Simulation summary

Task: estimate the r2SCAN meta-GGA result for the (301) surface of Co5Pt4 in I4/mmm.
Answer: O adsorption energy (r2SCAN) -0.09 eV